DFT results

PET-OMat-S+D3(BJ) (machine-learned potential) gives tetragonal Al1 Li1 S2 (I-42d) a Voigt–Reuss–Hill shear modulus of 23.85 GPa, a Young's modulus (Voigt–Reuss–Hill average) of 61.99 GPa, an elastic constant C11 of 73.68 GPa, an elastic constant C12 of 34.85 GPa, an elastic constant C13 of 44.80 GPa and an elastic constant C33 of 68.64 GPa.